Simulation summary

Task: estimate the DFT (r2SCAN) result for germanium substituted for aluminum or indium at the interface between In0.5Al0.5As and the InP(001) substrate (1.43×10¹⁴ per cm²).
Answer: energy change on moving the impurity from the main interface site to the In site in the bulk of InP 0.10 eV, dopant energy when replacing indium in the seventh atomic layer on the InP side, referenced to the principal interface site 0.10 eV, energy of the impurity replacing In in the third atomic layer of InP with respect to the main interface site 0.08 eV, energy of the In-site substitutional defect in the first atomic layer on the InP side, relative to the primary interface site 0.06 eV, energy for In-site substitution in the second In0.5Al0.5As atomic layer with respect to the main interfacial site 0.00 eV and energy for Al-site substitution in the second In0.5Al0.5As atomic layer with respect to the main interfacial site 0.06 eV

Q: What does DFT (r2SCAN) give for amorphous Al2O3 with a RuY metal gate (remark: a learned potential made the glass)?
A: The separated-electrode WF is 2.821 eV and the unrelaxed work of adhesion is 2.671 J/m2.

Q: What does r2SCAN+rVV10 give for a film of tetragonal PbTiO3(100) on rhombohedral YOF(0001)?
A: The work of interfacial separation is 0.58 J/m2, the shortest interfacial contact distance is 2.09 Å and the interface dipole is 0.19 eV.

Task: estimate the r2SCAN+rVV10 result for cubic Ge(110) on a tetragonal AlInP2(100) [zincblende (110)] substrate, coincidence cell 3 (remark: this method missed its lab check).
Answer: valence band step from AlInP2 to Ge 1.16 eV and conduction band step from AlInP2 to Ge -0.27 eV

Q: What does r2SCAN with HSE06 band edges give for a Tm contact on AlP(001) (remark: this method failed a lab check: a barrier's change between two contacts on one III–V crystal; this method failed a lab check: a barrier's change between two nitrides or other such compounds on Si or Ge; 4f levels left out)?
A: The Schottky barrier to the conduction band is 0.22 eV and the Schottky barrier to the valence band is 2.04 eV.

Q: What does r2SCAN+rVV10 with HSE06 band edges give for tetragonal CuInSe2(101) on a tetragonal ZnGeAs2(101) substrate, coincidence cell 2 (remark: this method missed its lab check)?
A: The valence band step from ZnGeAs2 to CuInSe2 is -0.59 eV and the conduction band step from ZnGeAs2 to CuInSe2 is -0.87 eV.

Task: estimate the r2SCAN with HSE06 band edges result for a Hf3Ge2 contact on 3C-SiC(100) (remark: this method failed its lab check).
Answer: Schottky barrier to the conduction band 0.47 eV and Schottky barrier to the valence band 1.75 eV

Task: estimate the r2SCAN+rVV10 result for a Zn(0001)/YF3(111) (β-YF3 structure) stack (remark: this method failed a lab check: a work of adhesion's change between two substrates).
Answer: work of separation (WoS) 0.38 J/m2, W_adh (upper limit 2 × metal surface energy) 0.38 J/m2 and equilibrium contact angle 110 deg

Task: estimate the DFT (r2SCAN) result for Si→Ga substitution at the NiSi2(001)/Si(001) junction interface (0.84×10¹⁴ per cm²) (remark: an idealized interface; this method failed its lab check).
Answer: change in the conduction-band Schottky barrier with dopant segregation (doped − undoped) 0.01 eV

Q: What does r2SCAN+rVV10 give for a film of tetragonal Hf3Si2(100) on orthorhombic WTe2(001)?
A: The work of interfacial separation is 1.32 J/m2, the shortest interfacial contact distance is 2.79 Å and the work function difference (Hf3Si2 minus WTe2) is -1.27 eV.

Task: estimate the DFT (r2SCAN) result for amorphous Al2O3 with a crystalline Ru metal gate (remark: a learned potential made the glass; this method failed its lab check).
Answer: effective gate work function φ_m,eff 4.769 eV

Q: What does r2SCAN+rVV10 give for P6/mmm ZrB2(10-11) on P21/c La2SiO5(010)?
A: The shortest interfacial contact distance is 1.54 Å and the interface dipole is 1.43 eV.

Q: What does DFT (r2SCAN) give for amorphous Al2O3 with a crystalline Ru3Mo metal gate, with 2 O/nm² at the interface (remark: a learned potential made the glass)?
A: The separated-electrode WF is 5.129 eV and the unrelaxed work of adhesion is 1.598 J/m2.

Q: What does r2SCAN with HSE06 band edges give for a FeSn contact on 4H-SiC(0001) (remark: this method failed its lab check)?
A: The Schottky barrier to the conduction band is 1.28 eV and the Schottky barrier to the valence band is 1.85 eV.

Q: What does DFT (r2SCAN) give for LaNi on amorphous Al2O3 (remark: a learned potential made the glass)?
A: The separated-electrode WF is 2.566 eV and the unrelaxed work of adhesion is 2.635 J/m2.

Q: What does r2SCAN with HSE06 band edges give for an YAg contact on 6H-SiC(000-1) (remark: this method failed its lab check)?
A: The Schottky barrier to the conduction band is 1.73 eV and the Schottky barrier to the valence band is 1.17 eV.

Task: estimate the r2SCAN+rVV10 result for a film of cubic AuZn(100) on cubic CdS(110).
Answer: shortest interfacial contact distance 2.25 Å and interface dipole -0.54 eV

Q: What does r2SCAN+rVV10 give for P63/mmc MoS2(0001) on P-4m2 AlInAs2(112) [zincblende (110)]?
A: The work of interfacial separation is 0.25 J/m2, the shortest interfacial contact distance is 3.18 Å and the interface dipole is 0.12 eV.

Task: estimate the r2SCAN+rVV10 result for a film of rhombohedral PtTe(0001) on rhombohedral NiS(02-21).
Answer: work of interfacial separation 0.78 J/m2, shortest interfacial contact distance 2.41 Å and work function difference (PtTe minus NiS) -0.53 eV

Task: estimate the r2SCAN+rVV10 result for a film of tetragonal Ni2B(101) on tetragonal In(001).
Answer: work of interfacial separation 2.70 J/m2, shortest interfacial contact distance 2.43 Å and work function difference (Ni2B minus In) 0.92 eV

Task: estimate the DFT (r2SCAN) result for an interfacial C_Ge or C_Si defect in the Si0.5Ge0.5/Si(110) heterostructure (1.19×10¹⁴ per cm²) (remark: the alloy is an ordered stand-in).
Answer: energy change on moving the impurity from bulk silicon to the interface -0.09 eV, interfacial segregation energy relative to bulk Si0.5Ge0.5 -0.14 eV, partitioning energy (bulk Si0.5Ge0.5 minus bulk Si) 0.06 eV and shift in band alignment of Si0.5Ge0.5 with respect to silicon 0.00 eV

Q: What does HSE06 + SOC give for the In0.3125Al0.6875As0.9375Sb0.0625/AlSb0.375As0.625 heterojunction on a (001) GaAs0.875Sb0.125 substrate?
A: The conduction band step from In0.3125Al0.6875As0.9375Sb0.0625 to AlSb0.375As0.625 is -0.121 eV, the valence band step from AlSb0.375As0.625 to In0.3125Al0.6875As0.9375Sb0.0625 is -0.244 eV, the calculated bandgap of In0.3125Al0.6875As0.9375Sb0.0625 is 1.712 eV and the calculated bandgap of AlSb0.375As0.625 is 1.347 eV.

Q: What does r2SCAN+rVV10 give for F-43m GaP(110) on Ia-3 Gd2O3(110)?
A: The work of interfacial separation is 1.57 J/m2, the shortest interfacial contact distance is 1.90 Å and the interface dipole is 2.94 eV.

Q: What does r2SCAN with hybrid band edges give for an amorphous Ga0.6Si0.4O1.7/4H-SiC stack (remark: a learned potential made the glass)?
A: The valence-band offset ΔE_v (hole barrier) is 3.354 eV.